Computed values

Formula, Theory, Remark, Terrace site-to-site jump frequency per path at 25 °C [s⁻¹], Terrace site-to-site jump frequency per path at 100 °C [s⁻¹], Terrace site-to-site jump frequency per path at 250 °C [s⁻¹], Terrace site-to-site jump frequency per path at 400 °C [s⁻¹]
"a single Ru adatom at an A step (with a square microfacet), with Ge in every third site of its edge, of Ru(0001)", transition-state theory on PBEsol, the same calculation in r2SCAN+rVV10 missed its lab check on barriers; functionals disagree on its spin; the added element's arrangement is assumed, 1.4, 420, 290000, 1.1e+07
"single Cu adatom at an A-type step on Cu(111) with 50% Ti in the edge row, at every other site", transition-state theory on PBEsol, "the same calculation in r2SCAN+rVV10 missed its lab check on barriers; the added element's arrangement is assumed; only a scale, as the barrier is under 3 kT", 3.1e+11, 4.6e+11, 7e+11, 8.9e+11
single Ir adatom at a B-type step on Ir(111) with Al in every other edge site, transition-state theory on r²SCAN+rVV10, "this method missed its lab check on barriers; the adatom is metastable, as it's lower once it enters or rearranges the surface; the added element's arrangement is assumed", 1.4e+07, 1.5e+08, 2.4e+09, 1.1e+10
single Rh adatom at a B-type step on Rh(111) with Zn in every other edge site, transition-state theory on PBEsol, "the same calculation in r2SCAN+rVV10 missed its lab check on barriers; the adatom is metastable, as it's lower once it enters or rearranges the surface; the added element's arrangement is assumed", 8.5e+08, 4.1e+09, 2.5e+10, 6.8e+10